First-principles data

Task: estimate the HISS result for near-interface V_N, Si<sub>3</sub>N<sub>4</sub> on the polar faces of GaN (3.9 Å into the GaN from interface 1, the Ga face, (0001), of GaN against Si3N4) (remark: one site in one model; the same calculation in HSE06 missed its lab check).
Answer: transition level above valence band of GaN (+3/+1) 0.87 eV, transition level above valence band of GaN (+1/0) 3.34 eV and transition level above valence band of GaN (0/-1) 3.64 eV